| compound | symmetry | system | theory | result |
|---|---|---|---|---|
| monoclinic C12H12N2O4S2 | C2/c, monoclinic | - | r²SCAN+rVV10 | minimum hydrogen–nitrogen bond distance d_min 1.02 angstrom; minimum carbon–hydrogen bond distance d_min 1.08 angstrom; minimum carbon–oxygen bond distance d_min 1.22 angstrom; distance between nearest carbon atoms 1.39 angstrom; minimum carbon–sulfur bond distance d_min 1.65 angstrom |
| triclinic La3U2O10 | P1, triclinic | - | r²SCAN+U | cell volume per atom 14 Å³/atom |
| hexagonal Ca2NiAl3 | P63/mmc, hexagonal | - | r²SCAN | optical reflectivity R at 450 nm 59 %; optical reflectivity R at 550 nm 53 %; optical reflectivity R at 633 nm 55 %; optical reflectivity R at 650 nm 55 % |
| trigonal SrCaMg2Sn2 | P-3m1, trigonal | Mössbauer hyperfine parameters of 119Sn | r²SCAN | isomeric shift of Sn referred to CaSnO3 or SnO2 1.77 mm/s; nuclear quadrupole splitting of Sn -0.19 mm/s; electric field gradient V_zz at Sn 2.27 ×10²¹ V/m²; asymmetry parameter of the electric field gradient at Sn 0.00 |
| orthorhombic Cs2MnBr4 | Pnma, orthorhombic | - | r²SCAN+U+rVV10 | pressure coefficient of the band gap dE_g/dP -1.7 meV/GPa; calculated slope of E_g versus the natural logarithm of volume 0.02 eV; calculated derivative of the smallest direct gap with respect to ln V 0.02 eV; log-log slope of magnetic moment versus volume 0.01; bulk modulus under hydrostatic loading 13.0 GPa |
| Ba5Pd2Bi | I4/mcm | - | r²SCAN | shear modulus of elasticity 9.5 GPa; Young's modulus of elasticity 25.1 GPa; Poisson coefficient 0.33; crystallographic density D_x 6.02 g/cm³; bulk modulus under hydrostatic loading 23.8 GPa; universal anisotropy index A^U 0.10 |
| tetragonal Sr2Au3Ga4Sn | P-4m2, tetragonal | Mössbauer hyperfine parameters of 119Sn | r²SCAN | isomeric shift of Sn referred to CaSnO3 or SnO2 2.10 mm/s; nuclear quadrupole splitting of Sn 1.20 mm/s; electric field gradient V_zz at Sn -14.5 ×10²¹ V/m²; asymmetry parameter of the electric field gradient at Sn 0.00 |
| tetragonal Fr3CoBr5 | I4/mcm, tetragonal | - | r²SCAN+U+rVV10 | m_e* (∥ ab) 42 m_e; conduction-band effective mass along c 9.1 m_e |
| CaMnNiAs2 | I-4m2 | - | r²SCAN | real part of the relative permittivity at 633 nm 1.9; ε_2 at 633 nm 12 |
| monoclinic Ba2Pt6SnGe | C2/m, monoclinic | - | r²SCAN | 5p-projected electron count per Sn site in the occupied bands 2.9; barycentre of the filled part of the Sn 5p band referenced to the Fermi energy -3.66 eV; 4s-projected electron count per Ge site in the occupied bands 1.4; barycentre of the filled part of the Ge 4s band referenced to the Fermi energy -9.60 eV; 4p-projected electron count per Ge site in the occupied bands 3.0; barycentre of the filled part of the Ge 4p band referenced to the Fermi energy -4.01 eV |
| orthorhombic SrAu3In3 | Pmmn, orthorhombic | - | r²SCAN | minimum gold–indium bond distance d_min 2.72 angstrom; minimum strontium–gold bond distance d_min 3.36 angstrom |
| orthorhombic GeSe2 | Fdd2, orthorhombic | - | r²SCAN + SOC | VB spin splitting 3 meV; spin splitting Δ_CB 23 meV; spin-splitting coefficient α_CB 0.08 eV Å |